Simulation summary

monoclinic ReSrO3 (space group C2/m) / r2SCAN shifted to the HSE06 gap / refractive index along the b axis at 589 nm: 2.23 / n (λ = 589 nm, E at 22° to a): 2.32 / RI at 589 nm (36° from the c axis): 2.82
orthorhombic WTiB4 (space group Immm) / DFT-r2SCAN / volume per atom: 8.6 Å³ per atom
monoclinic Bi2Sr2O2Se3 (space group C2/m) / DFT-r2SCAN / hole effective mass m_h* at 13° from the (100) normal: 0.25 m_e / hole eff. mass (b direction): 0.55 m_e / hole mass 13° off the c-axis: 1.4 m_e
monoclinic MnYbSi2O7 (space group C2) / r2SCAN+U / volume per atom: 11.4 Å³ per atom
rhombohedral HfSc3K3Se8 (space group R-3m) / r2SCAN+SOC / spin-orbit-induced spin splitting in the valence band: 0.00 meV / valence-band spin-splitting coefficient α: 0.00 eV Å / conduction-band spin splitting Δ_c: 0.00 meV / coefficient α of the linear-in-k spin splitting in the conduction band: 0.00 eV Å
triclinic C14H14B2N2O12Pt (space group P-1) / r2SCAN+rVV10 / cohesive energy with SOC: 5.18 eV per atom
cubic Ti3MgSr4O12 (space group Im-3m) / DFT-HSE06 / calculated E_g (one spin channel): 4.60 eV
tetragonal PaK2CsF8 (space group I-4m2) / r2SCAN shifted to the HSE06 gap / threshold energy for direct absorption of 1 per micrometer: 6.71 eV / calculated onset–gap separation (E_onset − E_gap): 0.02 eV / threshold energy for direct absorption of 10 per micrometer: 6.90 eV / direct absorption coefficient at 589 nm: 0.00 per μm / limiting efficiency of a 0.5-micrometre-thick solar cell based on the direct absorption spectrum: 0.0 %
YCo2P2 (space group P4/nmm) / DFT-r2SCAN / bare Drude plasma energy: 4.18 eV / minimum unscreened plasma energy over polarizations: 2.74 eV / position of the lowest plasmon resonance: 19.64 eV / solar energy absorption of an opaque layer: 49 % / VLT (10 nm film): 29 % / spectral width of the hyperbolic regime: 0.00 eV
Sc5Co4Ir (space group P4/mmm) / DFT-r2SCAN / electronic density of states N(E_F) with SO coupling: 0.25 per eV per atom / cohesive energy with SOC: 4.96 eV per atom
tetragonal Ga8CoEr2 (space group P4/mmm) / DFT-r2SCAN / product of resistivity and electron mean free path along the least favourable axis: 28.5 ×10⁻¹⁶ Ω m²
cubic Cr3Mo3C (space group Fd-3m) / DFT-r2SCAN / volume per atom: 12.6 Å³ per atom